Calculated properties

r2SCAN meta-GGA run on Sr2AlIrAsO3 (P4/nmm, no. 129) finished: magnetization M = 0.00 μB per atom
r2SCAN meta-GGA run on Al2SnTe4 (I4, no. 79) finished: modulus of elasticity in shear = 15 GPa, Young's modulus = 37 GPa
r2SCAN meta-GGA run on TlAgO2 (I4/mmm, no. 139) finished: volume per atom = 17.8 A^3/atom
r2SCAN+rVV10 run on (11-20)-oriented Mg3VS4 surface (P6_3/mmc, no. 194) finished: valence band maximum below the vacuum level = 4.15 eV